Computed values

[SCAN+rVV10] cubic MnAg3 [Pm-3m] (remark: not the ground state): DOS near EF (about ±0.2 eV) = 0.379 states/eV per atom, average electron speed at the Fermi level = 9.067 10⁵ m/s, spin polarisation of the electronic states near the Fermi level = -29.41 %, max. atomic spin moment ms = 4.307 μB
[PBEsol] tetragonal SrMgPd2Zn [I-4m2]: E_form = -0.53 eV/atom
[SevenNet-l3i5 (machine-learned potential)] tetragonal Hf3Nb3Ru4Ir2 [P4/mmm]: atomic volume = 16.8 Å³ per atom
[SevenNet-0 (machine-learned potential)] ZrNiCuSi2 [I-4m2]: atomic volume = 14.2 Å³ per atom
[B1WC] monoclinic ordered SnHf0.25Zr0.75S3 [Pm]: theoretical direct gap Eg,dir = 1.904 eV
[PBEsol+DMFT] cubic CrAg3 [Pm-3m]: largest lasting magnetic moment of any d shell in the paramagnetic regime = 4.641 μB, largest instantaneous d-shell magnetic moment = 4.683 μB
[PBEsol+DMFT] rhombohedral Co2NiIn2 [R3m]: theoretical E_gap = 0.00 eV
[PET-OMat-S+D3(BJ) (machine-learned potential)] triclinic C20H10N4S2 [P-1] (remark: without LO-TO splitting): top zone-centre optical mode = 3172 cm^-1
[HSE03] cubic La6C2SnSb [Fm-3m]: theoretical E_gap = 0.00 eV
[r2SCAN] hexagonal BaRh2Sn [P6_3/mmc], -1% biaxial strain in the (10-10) plane: DOS near EF (about ±0.2 eV) = 0.629 states/eV per atom, E(ε) − E(0) = 1.742 meV per atom, mean in-plane stress (negative in compression) = -1.205 GPa
[LDA] cubic YGaF6 [Fm-3m] (remark: without LO-TO splitting): top zone-centre optical mode = 671 cm^-1
[PET-OMat-S (machine-learned potential)] tetragonal MgSc3Cu2 [P4/mmm]: compression modulus = 59 GPa